Calculated properties

| Crystal | Symmetry | System | Theory | Remark | Surface formation energy [J/m^2] |
|---|---|---|---|---|---|
| V4Au2CN | P-3m1 | (10-10) surface, 7.6 Å film | PET-OMat-S (machine-learned potential) | - | 2.18 |
| Pt₆Co₅Mo | Immm | (0 0 1) surface, film thickness 5.7 Å | PET-OMat-S (machine-learned potential) | - | 2.19 |
| TiTaW4 | Cmmm | (100) surface, 8.9 Å film | r²SCAN | - | 3.07 |
| In₂Au₃Pd | C2/m | (0 0 1) surface, film thickness 8.9 Å | r²SCAN | doubtful: it includes the strain energy of another functional's geometry | 0.70 |
| ordered MoSi₁.₅Ge₀.₅ | Amm2 | (0 1 0) surface, film thickness 6.8 Å | MACE-MPA-0 (machine-learned potential) | - | 1.87 |
| HfCa₂O₄ | Pbam | (1 0 0) surface, film thickness 14.2 Å | vdW-DF-C09 | - | 1.82 |
| CuAgCo₂ | R3m | (112̄0) surface, film thickness 6.5 Å | EAM (force field) | - | 1.53 |
| ScYN₂ | I4₁/amd | (0 0 1) surface, film thickness 7.0 Å | MS2 | doubtful: it includes the strain energy of another functional's geometry | 1.21 |
| Ga₂Pd₂Ba₃ | Immm | (1 0 0) surface, film thickness 8.7 Å | r2SCAN+SOC | doubtful: it includes the strain energy of another functional's geometry | 0.61 |
| Rh₂Ta | Pnma | (0 0 1) surface, film thickness 16.5 Å | r²SCAN | - | 2.42 |
| HfN | P63/mmc | (10-10) surface, 5.4 Å film | PBEsol | - | 2.28 |
| V₅Ti | C2/m | (1 1 0) surface, film thickness 14.5 Å | r2SCAN+rVV10 | doubtful: it includes the strain energy of another functional's geometry | 2.83 |
| Ga₆Mn₅ | Immm | (0 0 1) surface, film thickness 11.8 Å | PBEsol | - | 1.58 |
| Sn₂Ga₃RhY₃ | P6̄2m | (101̄0) surface, film thickness 6.2 Å | r²SCAN | - | 0.94 |
| Tl₃Ho | Pm3̄m | (1 1 1) surface, film thickness 10.8 Å | PBEsol | - | 0.56 |
| NbFe3Ga2 | P-3m1 | (10-10) surface, 7.1 Å film | PBEsol | - | 2.65 |